Calculated properties

[r²SCAN-D4/SMD//B3LYP-D4 with 12 explicit outer waters] ligand substitution [Sc(H2O)7]³⁺ + HO2⁻ → [Sc(HO2)(H2O)5]²⁺ + 2 H2O in water, ligand, in any protonation state: peroxide (remark: the same calculation in ωB97M-V/SMD missed its lab check; the method's mean absolute error on like measurements is 1.9 log units): log10 of the binding constant at 25 °C = 9.9
[LAK on r²SCAN geometries] amorphous In-Ga-Zn oxide (In:Ga:Zn = 2:1:2), O atom (bonded to 2 In and 2 Zn; 2.88 Å from the defect) at an O vacancy holding two H (charge +2; as one H on metal and a hydroxyl; the missing O was bonded to 3 In and 1 Ga; nearest metals Ga at 1.8 Å, In at 2.3 Å, In at 2.5 Å, In at 2.5 Å and Ga at 3.6 Å) (remark: such values missed their lab check; a learned potential made the glass): quadrupole coupling C_Q of ¹⁷O = -1.78 MHz
[transition-state theory on rev-vdW-DF2//r²SCAN+rVV10] bare TiN(100), reaction RuCp2 → C10H9Ru* + H* (by C-H scission, with the H going to the surface's N; RuCp2 = bis(cyclopentadienyl)ruthenium), 1.16 nm² cell, gas at 10 Pa (remark: this method missed its lab check on sticking probabilities; with estimated vibrations): log10 of the rate constant of the reaction from the adsorbed state in s⁻¹ (250 °C) = 4.0
[r²SCAN + Boltzmann transport with a constant mean free path] HfAuGa [P-6m2], r2SCAN structure (remark: this method missed its lab check; the mean Hall coefficient's sign depends on the scattering that is assumed; the bands' parts of the mean Hall coefficient nearly cancel, so unequal scattering could change even its sign): ordinary weak-field Hall coefficient at 295 K (negative if electron-like) (field along a) = -17.9 ×10⁻¹⁰ m³/C, ordinary weak-field Hall coefficient at 295 K (negative if electron-like) (field along c) = 21.3 ×10⁻¹⁰ m³/C, ordinary weak-field Hall coefficient at 295 K (negative if electron-like) (averaged over directions) = -4.81 ×10⁻¹⁰ m³/C
[DFT-r2SCAN] beta-silicon nitride [P63/m], defect pair of the H interstitial and substitutional P on the Si site, spin-polarized, total moment 0 μB at charge state 0 and 1 μB at charge state -1 (remark: it has rearranged away from the named sites; one charge is never the lowest (negative U); such values missed their lab check): relaxation energy (charge 0, from the geometry of charge -1) = 1.92 eV, Huang Rhys factor (charge 0, from the geometry of charge -1) = 29, effective phonon energy (charge 0, along the 0/-1 configuration coordinate) = 63 meV, effective phonon energy (charge -1, along the 0/-1 configuration coordinate) = 36 meV, emission width at 0 K (hole capture at charge -1) = 0.60 eV
[DFT-PBEsol] titanium at the coincidence-lattice interface between Cu(111) and the C-terminated (-1-1-1) face of cubic 3C-SiC, 1 solute per 0.72 nm², 13:9 surface unit cell match, twist angle 13.9°, SiC strain -1.4% and -1.4% (remark: the same calculation in r2SCAN missed its lab check; an idealized interface, with no sites tried inside the SiC): Rice-Wang change in the work of separation per solute atom (negative if embrittling) (solute on the Cu fracture surface) = 1.78 eV
[transition-state theory on HSE06-D3(BJ)//r²SCAN+rVV10] α-cristobalite SiO2(101) with 4.9 Si-CH3 per nm², etch step (*O)3Si(CH3) + H2O(g) → (*O)3Si(OH) + CH4(g) (H2O replacing CH3), in-plane cell area of 1.63 nm² (remark: r2SCAN+rVV10 missed its lab check on barriers): log10 of the rate of crossing the barrier in s⁻¹ (from the gas at 1 Torr, per free site, 25 °C) = -32.2, log10 of the rate of crossing the barrier in s⁻¹ (from the gas at 1 Torr, per free site, 250 °C) = -17.6, log10 of the rate of crossing the barrier in s⁻¹ (from the gas at 1 Torr, per free site, 600 °C) = -9.7, log10 of the rate constant of crossing the barrier in s⁻¹ (from the adsorbed state, 25 °C) = -26.6, log10 of the rate constant of crossing the barrier in s⁻¹ (from the adsorbed state, 250 °C) = -10.2, log10 of the rate constant of crossing the barrier in s⁻¹ (from the adsorbed state, 600 °C) = -1.5
[DFT-r2SCAN] amorphous In-Ga-Zn-O (In:Ga:Zn = 1:2:1), Ga atom (bonded to 4 O; to 5 O without the defect; 2.61 Å from the defect) at interstitial H (charge -1; as a hydroxyl; nearest metals Ga at 2.5 Å, Ga at 2.6 Å, Ga at 2.6 Å, In at 2.7 Å and Ga at 3.4 Å) (remark: such values missed their lab check; a learned potential made the glass; metals trap two of the electrons, and in HSE06 such forms are almost never as stable as charge +1; includes a lasting rearrangement of the glass): quadrupole coupling C_Q of ⁷¹Ga = 11.1 MHz, field-gradient asymmetry η = 0.54
[optB86b-vdW on r²SCAN geometries] trigonal tungsten semicarbide [P-31m], substitutional Ti on the W site (remark: not checked against measurements): solution energy (against bulk Ti and bulk W) = -1.87 eV
[HSE06 on r²SCAN+rVV10 geometries] layered hexagonal ZnO alloyed with Ca (25% of the cation sublattice), flat layers imposed, no applied stress, one SQS realization with cell contents Zn36Ca12O48 (remark: this method missed its lab check): calculated band gap (counting any defect levels) = 3.06 eV
[HSE06-D3(BJ)//r²SCAN+rVV10] clean (10-10) face of ZnO in the wurtzite structure, etch step PF3(g) → F (on 2 Zn) + PF2 (on 1 O and 1 Zn) (PF3 breaking its P-F bond), in-plane cell area of 1.34 nm² (remark: not checked against measurements; the path starts from an adduct; the saddle covers only a later part of the step; the saddle covers only part of the step): reverse barrier = 0.03 eV
[r²SCAN + defect scattering theory] orthorhombic titanium disilicide [Cmcm], P substituting for Ti in an off-center position (remark: not checked against measurements): residual resistivity in the dilute limit (averaged over directions) = 40.5 μΩ cm per at.%, residual resistivity in the dilute limit (along a) = 24.4 μΩ cm per at.%, residual resistivity in the dilute limit (along b) = 74.8 μΩ cm per at.%, residual resistivity in the dilute limit (along c) = 22.3 μΩ cm per at.%
[DFT-r2SCAN] Pb2ZrTiO6 [R3m], interstitial Cu (remark: the spin is unsure; a lower state may be missing): unpaired electrons (charge +3) = 0.0, unpaired electrons (charge +2) = 1, unpaired electrons (charge +1) = 0.0, unpaired electrons (charge -1) = 0.0, local moment on the Cu atom (charge +2, in its PAW sphere) = 0.55 μB
[ωB97M-V//ωB97X-D3(BJ)] gas-phase dissociation TiF4(AsH3)⁺ (in loosely held pieces) → TiF3(AsH3)⁺ + F (remark: not checked against measurements): dissociation energy at 0 K = 3.38 eV
[optB88-vdW//r²SCAN+rVV10] bare Mo(110), reaction MoO2Cl2 → MoO2Cl* + Cl* at a full inhibitor layer of butylphosphonic acid (bound by BuPO3H2 → PC4H10O3* + ½ H2; 5.9 per nm²), 1.54 nm² cell (remark: not checked against measurements; from a constrained structure, not a true saddle; its electronic state is in doubt; the adsorbed precursor is ionized, so this holds only at about one per cell; the inhibitors move aside, over an unknown barrier): activation barrier (from the adsorbed state) = 5.94 eV
[scalar-relativistic ωB97M-V] single gas-phase pair of neutral Mo and Lu atoms, ΔE = E_pair − ΣE_atom, lowest electronic state identified (remark: not checked against measurements): interaction energy (1.4 Å apart) = 29.49 eV, interaction energy (1.5 Å apart) = 17.56 eV, interaction energy (1.6 Å apart) = 10.23 eV, interaction energy (1.8 Å apart) = 2.873 eV, interaction energy (2 Å apart) = 0.142 eV, interaction energy (2.2 Å apart) = -0.689 eV
[rev-vdW-DF2] CH4(ads) on NiSi(111) with Ni/Si termination (remark: this method missed its lab check): adsorption energy (negative if bound) = -0.16 eV
[DFT-r2SCAN] a-InGaZnO4 (low density, 5.53 g/cc), nearest metal to an H on metal at an O vacancy holding two H (charge +2) (remark: such values missed their lab check; a learned potential made the glass; some sites include a lasting rearrangement of the glass): size of the quadrupole coupling C_Q of ⁷¹Ga (mean over 4 sites where that is Ga) = 12.3 MHz, size of the quadrupole coupling C_Q of ⁷¹Ga (lowest of 4 sites where that is Ga) = 7.5 MHz, size of the quadrupole coupling C_Q of ⁷¹Ga (highest of 4 sites where that is Ga) = 15.5 MHz, scatter (1σ) of the size of the quadrupole coupling C_Q of ⁷¹Ga (over 4 sites where that is Ga) = 3.4 MHz
[rev-vdW-DF2] CH2CH(CH)O(a) → CHCH(CH)O(a) + H(a) on the Ir(211) facet (remark: not checked against measurements): reaction energy (each species adsorbed separately) = -0.41 eV
[r²SCAN+rVV10] Pca2_1 HfO2 (011) slab in vacuum (8 cation layers), top and bottom surfaces each with 3 adsorbed HCl per 37 Å² cell, polar direction c (remark: not checked against measurements; includes the effect of the field from its faces' net charge; it may have no barrier to the lower form; rough, as the bare film leaves this phase; only metastable): energy change from the bare film (per HCl taken up, negative if favorable) = -1.331 eV
[ωB97X-D3(BJ)] gaseous CoHF2⁺, quartet, rearranged, cation of: difluorohydridocobalt: harmonic wavenumber (mode 1 of 6 in ascending order) = 76 cm-1, harmonic wavenumber (mode 2 of 6 in ascending order) = 109 cm-1, harmonic wavenumber (mode 3 of 6 in ascending order) = 345 cm-1, harmonic wavenumber (mode 4 of 6 in ascending order) = 406 cm-1, harmonic wavenumber (mode 5 of 6 in ascending order) = 773 cm-1, harmonic wavenumber (mode 6 of 6 in ascending order) = 3861 cm-1
[B2GP-PLYP-D3(BJ)//ωB97X-D3(BJ)] MoH(CO)⁻ + CO channel of dissociative attachment to MoH(CO)2 in the gas phase (remark: not checked against measurements; a ground state's spin is unsure; spin-contaminated): thermochemical threshold energy at 0 K = 1.18 eV
[HSE06-D3(BJ) on r²SCAN+rVV10 geometries] bilayer of H-MoSTe (Te-Mo-S from the bottom) on WSe2 sliding from AbA BaB to AbA CbC stacking, atomic planes listed from the bottom, A/B/C for anions, layers strained to share one in-plane unit cell (remark: not checked against measurements): change in the electrostatic potential step (vacuum above minus below) = 22.0 mV, switchable 2D polarization (half the magnitude of the change in the vertical dipole per area) = 0.098 pC/m
[a collision-limit estimate on r²SCAN-D4//PBE0-D3(BJ)] the gas-phase reaction ZnCl(acac) → Zn(acac) + Cl, acac: acetylacetonato (remark: not checked against measurements): log10 of an upper bound on the high-pressure rate constant in s⁻¹ (200 °C) = -32.0, log10 of an upper bound on the high-pressure rate constant in s⁻¹ (300 °C) = -23.5, log10 of an upper bound on the high-pressure rate constant in s⁻¹ (400 °C) = -17.4